* cubic Sc2O3, (V_O + Zr_Sc) complex, charge -1, on the Sc site with 6 O at 2.08 to 2.16 Å, atom: O with 3 Sc at 2.07 to 2.16 Å and 1 Zr at 2.28 Å, 2.3 Å from the defect: HSE06 ΔSCF on r2SCAN geometries (remark: such values missed their lab check) O 1s core-level binding energy shift from the defect-free crystal -0.40 eV
* hexagonal GaN (space group P63mc, no. 186), N primary knock-on atom (PKA), wurtzite, PKA bonded to 4 Ga, 192-atom supercell at 0 K, recoil direction [0.11 0.08 -0.19 -1], 10° from the direction to a bonded neighbor, impact parameter 0.3 Å with the Ga atom 1.9 Å ahead: r2SCAN molecular dynamics (remark: not checked against measurements) total formation energy of the relaxed defects left by a recoil of 32.6 eV 8.18 eV, total formation energy of the relaxed defects left by a recoil of 35.7 eV 8.15 eV